formula & system & functional & remark & result \\
\hline
Si(100)-(2×1), with one Cl on each dimer atom & etch step (*O)(*Si)(*SiCl)SiCl + Cl(g) → (*O)(*SiCl)SiCl2 + *Si• (Cl• breaking the Si-Si back bond; O inserted in one of its back bonds), 1.18 nm² cell & RPBE//r2SCAN+rVV10 & not checked against measurements; without the halogen atom's spin-orbit coupling & adsorption energy before reaction (negative if bound) -0.11 eV; reaction energy from the separated reactants to the product -1.33 eV \\
low-cristobalite SiO$_{2}$(101) carrying 4.9 single (Q³) SiOH groups per 100 Å² & reaction Zr-O-H* + TiCl4 → Zr-O-TiCl3* + HCl (next cycle's ligand exchange; following O-H* + ZrCl4 → O-ZrCl3* + HCl and then O-ZrCl3* + H2O → O-ZrCl2(OH)* + HCl and then O-ZrCl2(OH)* + H2O → O-ZrCl(OH)2* + HCl and then O-ZrCl(OH)2* + H2O → O-Zr(OH)3* + HCl; the grafted Zr is bonded to one O and one OH of the surface), 1.63 nm² cell & RPBE//r2SCAN+rVV10 & not checked against measurements & reactant adsorption energy (negative if bound) -0.33 eV; ΔE$_{rxn}$ (separated reactants → separated products, best site found) 0.08 eV \\
clean mixed-dimer 2×4 reconstruction of InP(001) & reaction Bi(CH3)3(g) → Bi(CH3)2* + CH3* (dissociative adsorption; Bi(CH3)2 goes to the In atom and CH3 to the P atom) at the two atoms of one dimer (bare In and bare P), 2.77 nm² cell & RPBE//r2SCAN+rVV10 & not checked against measurements & reactant adsorption energy (negative if bound) -0.09 eV; reaction energy relative to the separated reactants -0.74 eV \\
Si0.5Ge0.5(100)-(2×1), with one H on each dimer atom & etch step Cl2(g) → Cl (on a further Si) + Cl (on the site's neighbour Si), with the surface's Si-Si parted, and Si-H formed (the first reaction of Cl2 near the Si-Si back bond of (*GeH)(*Si)2SiH), near the site: one Si that starts bonded to Si at 2.35, Ge at 2.38, Ge at 2.40 and Ge at 2.41 Å, 1.22 nm² cell & r2SCAN+rVV10 & not checked against measurements; one random arrangement of the alloy & reactant adsorption energy (negative if bound) -0.30 eV; reaction energy from separated reactants to product -1.84 eV \\
α-AlF3(01-12) with one added AlF3 unit & ligand transfer F* + Al(CH3)3 → CH3* + AlF(CH3)2, which hands CH3 to the added Al atom (originally bonded to 5 F; already with 2 CH3 in place of as many F), 1.92 nm² cell & HSE06-D3(BJ)//r2SCAN+rVV10 & not checked against measurements & adsorption energy before reaction (negative if bound) -1.90 eV; reaction energy with the surface in its lowest-energy configuration found, separated reactants to separated products 0.81 eV \\
hydroxylated bixbyite In$_{2}$O$_{3}$(111) with 3.4 bridging OH/nm² & reaction OH* + EtOH → OEt* + H2O (surface group's replacement), 1.78 nm² cell & r2SCAN+rVV10 & not checked against measurements & adsorption energy before reaction (negative if bound) -1.30 eV; reaction energy after desorption of the gaseous product, relative to the separated reactants -0.15 eV; E(adsorbed products) − E(separated reactants), before desorption -0.98 eV; energy of desorption of the gaseous product 0.82 eV \\
HfF4(100) & ligand transfer F* + SiCl4 → Cl* + SiFCl3, which hands Cl to a top Hf atom (originally bonded to 6 F; already with 2 Cl in place of as many F), 1.52 nm² cell & RPBE//r2SCAN+rVV10 & not checked against measurements & adsorption energy before reaction (negative if bound) 0.28 eV \\
clean Ge(001)-(2×1) & reaction Si3H8(g) → Si3H7* + H* (dissociative adsorption) at the two atoms of one dimer (bare Ge and bare Ge), 2.56 nm² cell & RPBE//r2SCAN+rVV10 & not checked against measurements & adsorption energy before reaction (negative if bound) 0.49 eV; reaction energy relative to the separated reactants -0.64 eV \\
hydroxylated Al$_{2}$O$_{3}$(0001) of the α phase, with 15.3 bridging OH groups per nm² & reaction O-H* + TiF4 → O-TiF3* + HF (first ligand exchange), 1.37 nm² cell & HSE06-D3(BJ)//r2SCAN+rVV10 & not checked against measurements & reactant adsorption energy (negative if bound) -1.20 eV; ΔE from infinitely separated reactants to infinitely separated products -1.08 eV; energy of reaction with all products still adsorbed, relative to the isolated reactants -1.85 eV; volatile by-product desorption energy 0.77 eV \\
bare GaAs(110) & reaction H2O(g) → OH* + H* (dissociative adsorption; OH goes to the Ga atom and H to the As atom) at two top atoms that face each other across a trough (bare Ga and bare As), 1.35 nm² cell & RPBE//r2SCAN+rVV10 & not checked against measurements & adsorption energy before reaction (negative if bound) -0.41 eV; reaction energy relative to the separated reactants 0.29 eV \\